Calculated properties

Sr2Cu2HfSe5 (space group C2/m), (010) surface, 8.0 Å film by DFT-HSE06 => calculated VBM–CBM gap 2.3 eV
Co1 Fe3 Mn1, (010) surface slab, slab thickness of about 8 Å, surface indexed in the ordered cell by DFT-HSE06 => calculated VBM–CBM gap 0.0 eV
Ge1 Ni6 Si1 (space group #225) by LDA (VWN) => calculated VBM–CBM gap 0.0 eV
Ba1 Mn1 P1 (space group #129), (100) facet, d<sub>slab</sub> = 3.8 Å by HSE03 => calculated VBM–CBM gap 0.0 eV
CoNi4Al3 (space group Cmmm) by DFT-r2SCAN => calculated VBM–CBM gap 0.0 eV
Mn3 Mo1 Ti2 (space group #123), (110) facet, d<sub>slab</sub> = 6.2 Å by PBEsol+DMFT => calculated VBM–CBM gap 0.0 eV
Ba3 Sr1 (space group #12) by DFT-r2SCAN => calculated VBM–CBM gap 0.0 eV
Si1 Ti1 Zr1 (space group #129), (100) facet, d<sub>slab</sub> = 5.6 Å by DFT-PBEsol => calculated VBM–CBM gap 0.0 eV
Mg1 Nb1 Pt2 (space group #123), (110) facet, d<sub>slab</sub> = 10.1 Å by DFT-r2SCAN => calculated VBM–CBM gap 0.0 eV
CsCaMnCl6 (space group C2), (100) surface, 6.9 Å film by DFT-HSE06 => calculated VBM–CBM gap 2.3 eV
Al3 Co1 Nb2, (10-10) surface slab, slab thickness of about 13 Å, surface indexed in the ordered cell by HISS => calculated VBM–CBM gap 0.0 eV
Bi1 Cl6 Co1 Rb1 (space group #149), (11-20) facet, d<sub>slab</sub> = 10.0 Å by DFT-HSE06 => calculated VBM–CBM gap 3.7 eV